According to GLLB-SC, galena (PbS) [Fm-3m] has a m_h* (harmonic average over directions) of 0.170 m_e. Experiment gives PbS (Fm-3m) a hole mass of 0.1 m_e (approximate).
At the rSCAN level, YCs3Br6 [Fm-3m] (P = 1.5 GPa) (remark: doubtful) shows a m_h* (harmonic average over directions) of 2.262 m_e.
At the LAK level, thorium brannerite (Ti2ThO6) (uniaxial strain ∥ [001]: +2%) shows a m_h* (harmonic average over directions) of 1.415 m_e.
According to r2SCAN, CdZnTe2 [P3m1] (-1% biaxial strain in the (0001) plane) has a m_h* (harmonic average over directions) of 0.265 m_e, a strain-induced change in total energy of 1.834 meV atom⁻¹ and a mean in-plane stress (negative in compression) of -0.862 GPa.
According to revPBE+D3(BJ), AuBr [P4_2/ncm] (uniaxial strain ∥ [100]: -2.25%) has a m_h* (harmonic average over directions) of 0.742 m_e.
According to SCAN, Sn2CaPbO6 [I-42m] (remark: doubtful) has a m_h* (harmonic average over directions) of 1.306 m_e.
At the PBEsol level, Rb2Se3 [Cmc2_1] (uniaxial strain ∥ [010]: -2.25%, transverse dimensions constant) (remark: doubtful) shows a m_h* (harmonic average over directions) of 1.267 m_e.
At the rSCAN level, HgMgS2 [P3m1] shows a m_h* (harmonic average over directions) of 0.407 m_e.
At the WC level, Ga2GeSiO7 [Cm] (remark: doubtful) shows a m_h* (harmonic average over directions) of 2.411 m_e.
According to PBE+D3(BJ), AsPN2I4 [Cm] has a m_h* (harmonic average over directions) of 1.401 m_e.
At the PBEsol level, WTiAg2O6 [R3] (remark: doubtful) shows a m_h* (harmonic average over directions) of 1.804 m_e.
At the LDA level, ZnO [R-3m] (constrained to the NiO lattice) (remark: doubtful) shows a m_h* (harmonic average over directions) of 0.685 m_e. Experiment gives unstrained ZnO (wurtzite, P63mc) a hole mass of 0.59 m_e (single value).
At the GLLB-SC level, ordered Mg0.5Cd0.5Sn0.5Ge0.5O3 [R3] ((0001) in-plane biaxial strain of -3%) shows a m_h* (harmonic average over directions) of 1.748 m_e.
According to PBEsol, CaPb2Zr3O9 [Amm2] has a m_h* (harmonic average over directions) of 1.642 m_e.
At the PBEsol level, Hf3Si3N8 [P31c] (on the lattice of Ge3Si3N8) shows a m_h* (harmonic average over directions) of 1.825 m_e.
At the GLLB-SC level, MoWTe4 [P-6m2] shows a m_h* (harmonic average over directions) of 0.526 m_e.